DFT results

At the RPA@r2SCAN level, tantalum [Fm-3m, No. 225] shows a ΔE relative to Cccm of 124.7 meV atom⁻¹.